| Crystal | Symmetry | Functional | Result |
|---|---|---|---|
| Ca3InN | Pm-3m | HSE06 | density of states N(E) averaged over approximately E$_{F}$ ± 0.2 eV 0.495 states/eV per atom |
| tetragonal Al$_{4}$AuRh$_{3}$ | P4/mmm | r²SCAN | a-axis lattice constant 2.973 Å; length of lattice vector c 12.60 Å; ρ 9.150 g/cm^3; mean NN distance 2.601 Å |
| monoclinic HfCaSb$_{2}$ | Cm | PBEsol | volume 27.3 A^3/atom |
| orthorhombic NbTaAs$_{2}$ | Imm2 | r²SCAN | compression modulus 180 GPa |